Calculated properties

| Formula | Symmetry | Method | Density of states within about 0.2 eV of the Fermi level [states/eV per atom] | Spin polarisation near the Fermi level [%] | Largest spin moment on one atom [μB] |
|---|---|---|---|---|---|
| CrMn<sub>2</sub>Al<sub>5</sub> | #139 | r²SCAN | 0.481 | -20.10 | 3.107 |